Crystal & System & Theory & Remark & Result \\
\hline
gaseous RuF5 & name: ruthenium pentafluoride & ωB97M-V//ωB97X-D3(BJ) & - & Ru 4d character of the vertically ionized orbital 51 %; F 2p character of the vertically ionized orbital 47 %; RMS radius of the orbital vacated by vertical ionization 1.4 Å \\
gaseous RuMeF3 & name: trifluoro(methyl)ruthenium & ωB97M-V//ωB97X-D3(BJ) & a ground state's spin is unsure & Ru 4d character of the vertically ionized orbital 79 %; F 2p character of the vertically ionized orbital 15 %; RMS radius of the orbital vacated by vertical ionization 1.2 Å \\
gaseous RuOF4 & name: tetrafluorooxoruthenium & ωB97M-V//ωB97X-D3(BJ) & - & Ru 4d character of the vertically ionized orbital 58 %; F 2p character of the vertically ionized orbital 40 %; RMS radius of the orbital vacated by vertical ionization 1.3 Å \\
gaseous Ru(CNMe) & name: (methyl isocyanide)ruthenium & ωB97M-V//ωB97X-D3(BJ) & - & Ru 4d character of the vertically ionized orbital 100 %; RMS radius of the orbital vacated by vertical ionization 1.1 Å \\
gaseous RuI & name: ruthenium monoiodide & ωB97M-V//ωB97X-D3(BJ) & - & Ru 4d character of the vertically ionized orbital 68 %; Ru 5s character of the vertically ionized orbital 18 %; I 5p character of the vertically ionized orbital 12 %; RMS radius of the orbital vacated by vertical ionization 1.5 Å \\
gaseous RuCpCl(CO) & name: carbonylchloro(cyclopentadienyl)ruthenium & ωB97M-V//ωB97X-D3(BJ) & - & Ru 4d character of the vertically ionized orbital 61 %; Cl 3p character of the vertically ionized orbital 18 %; C 2p character of the vertically ionized orbital 11 %; RMS radius of the orbital vacated by vertical ionization 1.7 Å \\
gaseous Ru(C6H6)(cod) & name: (benzene)(1,5-cyclooctadiene)ruthenium & ωB97M-V//ωB97X-D3(BJ) & - & Ru 4d character of the vertically ionized orbital 85 %; C 2p character of the vertically ionized orbital 8 %; H 1s character of the vertically ionized orbital 4 %; RMS radius of the orbital vacated by vertical ionization 1.4 Å \\
gaseous RuH3 & name: ruthenium trihydride & ωB97M-V//ωB97X-D3(BJ) & - & Ru 4d character of the vertically ionized orbital 100 %; RMS radius of the orbital vacated by vertical ionization 1.0 Å \\
gaseous Ru(OAc)3 & name: tris(acetato)ruthenium & ωB97M-V//ωB97X-D3(BJ) & - & Ru 4d character of the vertically ionized orbital 87 %; O 2p character of the vertically ionized orbital 7 %; C 2p character of the vertically ionized orbital 5 %; RMS radius of the orbital vacated by vertical ionization 1.3 Å \\